wurtzite-derived zinc silicon nitride, -0.75% [100] uniaxial strain by DFT (PBEsol) => longest center-to-vertex distance in the Zn coordination polyhedron 2.042 angstrom, average strain perpendicular to the loading direction 0.184 %
ZnPtO3 in Cmcm, pressurized to 6 GPa by r2SCAN meta-GGA => longest center-to-vertex distance in the Zn coordination polyhedron 2.025 angstrom, relative volume change -3.196 %